DFT results

near-interfacial V_N in an amorphous Al2O3/Si3N4 bilayer, both layers amorphous, site in the amorphous Si3N4 film, 5.2 Å off interface 2, CN = 3 (Si) by DFT-HSE06 (remark: one site in one model; a metastable level; this method missed its lab check; includes rebonding) -> vertical level above valence band of amorphous Si3N4 (charge 0 to +1) 0.78 eV, relaxation energy after the vertical transition (charge 0 to +1) 1.72 eV, mass-weighted displacement ΔQ between the charge states (+1/0) 8.7 amu^½ Å
N vacancy near the interface of SiO2 on Si3N4 (model 2), site in the amorphous SiO2 film, 0.4 Å off interface 2, CN = 3 (Si) by DFT-HSE06 (remark: one site in one model; a metastable level; the defect moves or rebonds away from this site; this method missed its lab check; includes rebonding) -> vertical level above valence band of amorphous Si3N4 (charge 0 to -1) 4.47 eV, relaxation energy after the vertical transition (charge 0 to -1) 2.52 eV, vertical level above valence band of amorphous Si3N4 (charge -1 to 0) -0.03 eV, relaxation energy after the vertical transition (charge -1 to 0) 1.97 eV, mass-weighted displacement ΔQ between the charge states (0/-1) 9.9 amu^½ Å